{"compound": "Si(111), with one OH on each top Si atom", "system": "reaction O-H* + HfCl4 → O-HfCl3* + HCl (first ligand exchange), periodic surface cell, 1.15 nm²", "method": "transition-state theory on ωB97M-V//r²SCAN+rVV10", "remark": "r2SCAN+rVV10 missed its lab check on barriers", "log10 of the rate constant of crossing the barrier in s⁻¹ (from the adsorbed state, 100 °C)": 8.1, "log10 of the rate constant of crossing the barrier in s⁻¹ (from the adsorbed state, 200 °C)": 8.9, "log10 of the rate constant of crossing the barrier in s⁻¹ (from the adsorbed state, 300 °C)": 9.5, "log10 of the rate constant of crossing the barrier in s⁻¹ (from the adsorbed state, 400 °C)": 9.9}
{"compound": "α-cristobalite SiO2(101) with 4.9 single silanols per nm²", "system": "reaction O-SbCl2* + H2S → O-SbCl(SH)* + HCl (co-reactant's ligand exchange; following O-H* + SbCl3 → O-SbCl2* + HCl; the grafted Sb is bonded to one O of the surface), 1.63 nm² cell", "method": "transition-state theory on rev-vdW-DF2//r²SCAN+rVV10", "remark": "r2SCAN+rVV10 missed its lab check on barriers; a higher saddle may lie on the way; the products lie above the transition state", "log10 of the rate constant of crossing the barrier in s⁻¹ (from the adsorbed state, 300 °C)": 5.9, "log10 of the rate constant of crossing the barrier in s⁻¹ (from the adsorbed state, 400 °C)": 6.6}
{"compound": "β-Si3N4(0001) with 6.0 NH2 and 6.0 NH per nm²", "system": "etch step (*N)ZrF3 + HF(g) → *NH + ZrF4(g) (HF breaking the last Zr-N back bond; once the site has reacted with 2 HF; Zr in place of the reacting Si atom; the site also has a dative bond to *NH2), 1.50 nm² cell", "method": "transition-state theory on rev-vdW-DF2//r²SCAN+rVV10", "remark": "r2SCAN+rVV10 missed its lab check on barriers", "log10 of the rate constant of crossing the barrier in s⁻¹ (from the adsorbed state, 25 °C)": -6.2, "log10 of the rate constant of crossing the barrier in s⁻¹ (from the adsorbed state, 250 °C)": 1.9, "log10 of the rate constant of crossing the barrier in s⁻¹ (from the adsorbed state, 600 °C)": 6.2}
{"compound": "hydroxylated α-phase Al2O3(0001) at 15.3 bridging OH per nm²", "system": "reaction O-AlMeCl* + O → O-AlCl(CH2)* + OH (hydrogen abstraction by a radical; following O-H* + AlMe2Cl → O-AlMeCl* + CH4; the grafted Al is bonded to one O and two OH of the surface), slab area 1.37 nm² per cell", "method": "transition-state theory on r²SCAN+rVV10", "remark": "not checked against measurements", "log10 of the rate constant of crossing the barrier in s⁻¹ (from the adsorbed state, 100 °C)": 10.4, "log10 of the rate constant of crossing the barrier in s⁻¹ (from the adsorbed state, 200 °C)": 10.9, "log10 of the rate constant of crossing the barrier in s⁻¹ (from the adsorbed state, 300 °C)": 11.3, "log10 of the rate constant of crossing the barrier in s⁻¹ (from the adsorbed state, 400 °C)": 11.5}
{"compound": "otherwise H-covered Ge(110)", "system": "reaction Si2H5* + H* → SiH2* + SiH4(g) (elimination from an adsorbed fragment; the group's SiH3 leaves with the other site's H) at two bonded surface atoms (Ge-Si2H5 and Ge-H), 1.36 nm² cell", "method": "transition-state theory on RPBE//r²SCAN+rVV10", "remark": "not checked against measurements", "log10 of the rate constant of crossing the barrier in s⁻¹ (300 °C)": -3.9, "log10 of the rate constant of crossing the barrier in s⁻¹ (400 °C)": -1.3, "log10 of the rate constant of crossing the barrier in s⁻¹ (500 °C)": 0.6}
{"compound": "Si(001)-(2×1):H", "system": "reaction GeH3SiH3(g) + H* → GeH3* + SiH4(g) (exchange with a surface group; the molecule's Ge atom gives one of its own H atoms to the leaving group, and takes the surface's) at a surface Ge atom next to Si, slab area 2.36 nm² per cell", "method": "transition-state theory on HSE06-D3(BJ)//r²SCAN+rVV10 with a ωB97M-V cluster correction", "remark": "not checked against measurements", "log10 of the rate constant of crossing the barrier in s⁻¹ (from the adsorbed state, 800 °C)": 6.3, "log10 of the rate constant of crossing the barrier in s⁻¹ (from the adsorbed state, 1000 °C)": 7.5}
{"compound": "Ti(0001) with 3.4 I per nm² on its terrace", "system": "etch step *TiI2 + *I → TiI3(g) (the Ti is an adatom, and takes I from the terrace), 1.19 nm² cell", "method": "transition-state theory on rev-vdW-DF2//r²SCAN+rVV10", "remark": "not checked against measurements; its electronic state is in doubt; r2SCAN+rVV10's magnetism here may be an artefact; the products lie above the transition state; the saddle may be that of another motion", "log10 of the rate constant of crossing the barrier in s⁻¹ (25 °C)": 5.1, "log10 of the rate constant of crossing the barrier in s⁻¹ (250 °C)": 8.2, "log10 of the rate constant of crossing the barrier in s⁻¹ (600 °C)": 9.9}